Computed values

- rhombohedral Mg4ZnGa (No. 166): DFT (r2SCAN) average net Bader charge per Mg atom 1.40 e, average net Bader charge per Zn atom -2.69 e, average net Bader charge per Ga atom -2.91 e
- tetragonal MgCoGaO4 (No. 91): r²SCAN+U average net Bader charge per Mg atom 1.75 e, average net Bader charge per Co atom 1.52 e, average net Bader charge per Ga atom 1.93 e, average net Bader charge per O atom -1.30 e
- monoclinic Ti5TaO12 (No. 12): r²SCAN+U average net Bader charge per Ti atom 2.36 e, average net Bader charge per Ta atom 3.05 e, average net Bader charge per O atom -1.24 e
- orthorhombic La6InGa2 (No. 71): DFT (r2SCAN) average net Bader charge per La atom 0.85 e, average net Bader charge per In atom -1.94 e, average net Bader charge per Ga atom -1.58 e
- monoclinic SrCaN (No. 11): r²SCAN+rVV10 average net Bader charge per Sr atom 0.88 e, average net Bader charge per Ca atom 1.16 e, average net Bader charge per N atom -2.04 e
- Y2Ni4ZnGe3 (P-4m2): DFT (r2SCAN) average net Bader charge per Y atom 1.76 e, average net Bader charge per Ni atom -0.53 e, average net Bader charge per Zn atom -0.01 e, average net Bader charge per Ge atom -0.47 e
- monoclinic Na3AgF6 (No. 14): DFT (r2SCAN) average net Bader charge per Na atom 0.91 e, average net Bader charge per Ag atom 1.57 e, average net Bader charge per F atom -0.72 e
- triclinic Ag2(O2)F3 (No. 2): DFT (r2SCAN) average net Bader charge per Ag atom 1.07 e, average net Bader charge per O atom -0.05 e, average net Bader charge per F atom -0.69 e
- SrLa4Y3Se8 (R-3m): r²SCAN+rVV10 average net Bader charge per Sr atom 1.38 e, average net Bader charge per La atom 1.49 e, average net Bader charge per Y atom 1.76 e, average net Bader charge per Se atom -1.58 e
- triclinic C4H9Br2NO2Pb2 (No. 2): r²SCAN+rVV10 average net Bader charge per N atom -1.14 e, average net Bader charge per H atom 0.07 e, average net Bader charge per Pb atom 1.31 e, average net Bader charge per C atom 0.42 e, average net Bader charge per O atom -1.20 e, average net Bader charge per Br atom -0.68 e
- monoclinic NaLiBa2Br6 (No. 14): r²SCAN+rVV10 average net Bader charge per Na atom 0.86 e, average net Bader charge per Li atom 0.91 e, average net Bader charge per Ba atom 1.58 e, average net Bader charge per Br atom -0.82 e
- orthorhombic Ti3Mn4Ge4 (No. 71): DFT (r2SCAN) average net Bader charge per Ti atom 1.31 e, average net Bader charge per Mn atom 0.20 e, average net Bader charge per Ge atom -1.18 e